Simulation summary

According to r²SCAN0, a neutral vacancy on the In sublattice ($\mathrm{V_{In}}$) (site 2 of 5) in Ga$_2$In$_5$As$_7$ in R3m, No. 160 (42-atom cell) (remark: doubtful) has a net spin moment of the cell of 1 μB.